DFT results

DFT (r2SCAN) gives Mn$_2$FeIr$_9$ (P4/mmm) a plasma frequency of 4.36 eV, a rms Fermi velocity of 3.42 ×10⁵ m/s, a resistivity times mean free path of 10.2 ×10⁻¹⁶ Ω m², a lowest plasma frequency of 3.31 eV, a highest plasma frequency of 4.80 eV and a resistivity times mean free path along best axis of 8.44 ×10⁻¹⁶ Ω m².
DFT (r2SCAN) gives MgNb$_4$Rh$_5$ (P4/mmm) a field gradient Vzz (Mg) of -0.01 ×10²¹ V/m².
DFT (r2SCAN) predicts that La$_3$NiC$_4$ (C2/m) has a volume of 17.3 Å³/atom.
DFT (r2SCAN) predicts that Ag$_6$TeF$_{12}$ (R$\bar{3}$) has an electrons per atom (filled shells, Ag 4d) of 9.7, a band centre from the Fermi level (filled shells, Ag 4d) of -1.68 eV, an electrons per atom (filled shells, Te 5s) of 1.7, a band centre from the Fermi level (filled shells, Te 5s) of -8.87 eV, an electrons per atom (filled shells, Te 5p) of 1.3 and a band centre from the Fermi level (filled shells, Te 5p) of -7.13 eV.